DFT results

DFT-PBE predicts that In3GaO6 (No. 146) ([0001]–[11-20] shear strain: +1.12%) (remark: doubtful) has an orientationally averaged effective hole mass (harmonic average) of 1.698 m₀. vdW-DF-C09 gives K2TaNbO6 (P4mm) (-2% biaxial strain in the (001) plane) (remark: doubtful) an orientationally averaged effective hole mass (harmonic average) of 1.458 m₀. vdW-DF-cx predicts that Ba2S3 (No. 109) (uniaxial strain ∥ [001]: +4.5%, transverse dimensions constant) has an orientationally averaged effective hole mass (harmonic average) of 1.382 m₀, an energy difference ΔE with respect to the unstrained lattice of 13.39 meV atom⁻¹ and a σ (uniaxial, tension positive) of 3.157 GPa. DFT-PBEsol predicts that InScZnO4 (No. 160) (-0.8% biaxial strain parallel to (11-20)) (remark: doubtful) has an orientationally averaged effective hole mass (harmonic average) of 1.988 m₀. DFT-PBEsol gives HfSn2SiO8 (No. 6) an orientationally averaged effective hole mass (harmonic average) of 1.682 m₀. DFT-PBE gives Cs2FeGaS4 (No. 5) (remark: doubtful) an orientationally averaged effective hole mass (harmonic average) of 2.895 m₀. SCAN predicts that Se3Cl2 (No. 14) (remark: doubtful) has an orientationally averaged effective hole mass (harmonic average) of 1.319 m₀. PBE+D3(BJ) predicts that H2Sb2TiO6 (No. 164) has an orientationally averaged effective hole mass (harmonic average) of 2.435 m₀. PBE+U predicts that a sheet of CrOBr (chromium oxybromide) (biaxial in-plane strain ε = -3%) has an orientationally averaged effective hole mass (harmonic average) of 0.774 m₀, a highest spin moment of any atom of 2.971 Bohr magnetons, an energy difference ΔE with respect to the unstrained lattice of 21.88 meV atom⁻¹ and an avg. in-plane σ2D (tension > 0) of -5.706 N/m. DFT-r2SCAN gives TaNb2AsO10 (Pm) (at 8 GPa) an orientationally averaged effective hole mass (harmonic average) of 1.622 m₀. DFT-PBE gives CdHfSi2O7 (No. 5) an orientationally averaged effective hole mass (harmonic average) of 2.234 m₀. SCAN gives SiO2 (P6222) (+2% biaxial strain in the (10-10) plane) (remark: doubtful) an orientationally averaged effective hole mass (harmonic average) of 2.662 m₀.